First-principles data

compound, theory, remark, result, observed
ScPt(110) contact on AgCoO2(10-12), r2SCAN+rVV10 with HSE06 band edges, this method failed a lab check: a barrier's change between two metals on one substrate, n-type SBH 0.987 eV; p-type SBH 1.81 eV, -
LaZn(111) contact on GeSe(100), r2SCAN+rVV10 with HSE06 band edges, this method failed a lab check: a barrier's change between two metals on one substrate, n-type SBH 0.102 eV; p-type SBH 1.23 eV, -
Hf(0001) contact on rhombohedral MoS2(0001), r2SCAN+rVV10 with HSE06 band edges, this method failed a lab check: a barrier's change between two metals on one substrate, n-type SBH 0.646 eV; p-type SBH 0.765 eV, -
Cu on InAs(001), r2SCAN with HSE06 band edges, this method failed a lab check: a barrier's change between two contacts on one III–V crystal; this method failed a lab check: a barrier's change between two nitrides or other such compounds on Si or Ge, n-type SBH -0.331 eV; p-type SBH 0.580 eV, "Cu on InAs: Schottky barrier for holes = 0.38 eV ((110) face, 80 K, p-type, atomically clean or etched surface)"
R32 Ni3S2(10-11) on F-43m InP(110), r2SCAN+rVV10 with HSE06 band edges, this method failed a lab check: a barrier's change between two metals on one substrate, n-type SBH 0.495 eV; p-type SBH 0.886 eV, -
"Al(111) contact on BaZnO2(0001), coincidence cell 2", r2SCAN+rVV10 with HSE06 band edges, this method failed a lab check: a barrier's change between two metals on one substrate, n-type SBH 0.393 eV; p-type SBH 3.59 eV, -
a-Al0.7Dy0.3O1.5/GaN interface, r2SCAN with hybrid band edges, a learned potential made the glass; this method failed a lab check: barrier for electrons; 4f levels left out, conduction band offset (Al0.7Dy0.3O1.5 relative to GaN) 2.00 eV, -
"Pm-3m MgAg(110) on Fm-3m CaO(100), fit 2", r2SCAN+rVV10 with HSE06 band edges, this method failed a lab check: a barrier's change between two metals on one substrate, n-type SBH 1.95 eV; p-type SBH 3.37 eV, -
Hf(10-10) contact on hexagonal GaN(10-10), r2SCAN+rVV10 with HSE06 band edges, this method failed a lab check: a barrier's change between two metals on one substrate, n-type SBH 1.08 eV; p-type SBH 2.12 eV, -
VRh3(111) contact on MnTiO3(0001), r2SCAN+rVV10 with HSE06 band edges, this method failed a lab check: a barrier's change between two metals on one substrate, n-type SBH 1.03 eV; p-type SBH 2.33 eV, -
Ru(0001) on YF3(010) (β-YF3 structure), r2SCAN+rVV10 with HSE06 band edges, -, n-type SBH 4.05 eV, -
HfGe2(010) contact on MgTi2O5(001), r2SCAN+rVV10 with HSE06 band edges, this method failed a lab check: a barrier's change between two metals on one substrate, n-type SBH 0.587 eV; p-type SBH 3.86 eV, -
AlP(110) contacted by Pb, r2SCAN with HSE06 band edges, this method failed a lab check: a barrier's change between two contacts on one III–V crystal; this method failed a lab check: a barrier's change between two nitrides or other such compounds on Si or Ge, n-type SBH 0.983 eV; p-type SBH 1.27 eV, -
InAs(110) contacted by Au, r2SCAN with HSE06 band edges, this method failed a lab check: a barrier's change between two contacts on one III–V crystal; this method failed a lab check: a barrier's change between two nitrides or other such compounds on Si or Ge, n-type SBH -0.247 eV; p-type SBH 0.496 eV, Au on InAs: Schottky barrier for holes = 0.47 eV (interface Fermi level above valence band maximum)
IrGe(011) contact on KAgO(110), r2SCAN+rVV10 with HSE06 band edges, this method failed a lab check: a barrier's change between two metals on one substrate, n-type SBH 0.329 eV; p-type SBH 2.63 eV, -
Rh2Si on Ge(110), r2SCAN with HSE06 band edges, -, n-type SBH 0.426 eV; p-type SBH 0.226 eV, -